Computed values

Formula	Symmetry	System	Functional	Remark	Result	measured
RbBrF6	R-3m	+3% biaxial strain in the (10-10) plane, other dimensions held	DFT-PBEsol	-	strain-induced change in total energy 2.610 meV atom⁻¹; ⟨σ∥⟩ (tension positive) 0.738 GPa	-
ordered TaGe₀.₅Si₁.₅	P4mm, tetragonal	-	DFT (LDA)	-	theoretical band gap Eg 0.0 eV	TaGe0.5Si1.5 (alloy): band gap = 0 eV (metallic, no gap)
Cs₂CaCl₄	I4/mmm, tetragonal	-	DFT-r2SCAN	-	lowest zone-center optical phonon frequency (negative if imaginary) 38.49 cm⁻¹; average ε∞ 2.463; n∞ (orientational average) 1.569; ne − no 0.001	-
ordered Al₀.₅In₁.₅SbBi	Fmm2, orthorhombic	-	DFT-PBEsol	-	volume per atom 35 A^3/atom	-
ottemannite (Sn₂S₃)	Pnma, orthorhombic	+1% uniaxial strain along [010]	PBEsol0	-	lowest zone-center optical phonon frequency (negative if imaginary) 31.25 cm⁻¹	-
BaZrWO₆	P312, trigonal	-	DFT (LDA)	-	average ε∞ 4.135; n∞ (orientational average) 2.034; ne − no -0.278	-
VCo3Al2	P4/mmm	+1.2% uniaxial strain along [001]	DFT-HSE06	-	theoretical band gap Eg 0.0 eV	-
Al₃NP₂	P4̄m2, tetragonal	-	DFT-r2SCAN	without LO-TO splitting	highest-frequency Γ mode without LO–TO splitting 603 cm⁻¹	-